DFT (PBE) predicts that Ni₆GeSi (P4/mmm, #123) (remark: doubtful) has a density of states within about 0.4 eV of the Fermi level of 0.569 states/eV per atom.